formula	symmetry	functional	result
Bi3SnTa3WO16	C2, monoclinic	r²SCAN	formation energy -2.3 eV per atom
NbCu4Si2	P42/mnm, tetragonal	r²SCAN	formation energy -0.2 eV per atom
V3WRe4OsAl	I4/mmm, tetragonal	r²SCAN	crystal density 15.27 g/cm3; E_compound − E_competing phases 47 meV/atom; cohesive energy 6.73 eV per atom; density of states at the Fermi level 0.33 per eV per atom
Ta2W2O11	C2	r2SCAN+rVV10	crystal density 6.86 g/cm3; cohesive energy 6.94 eV per atom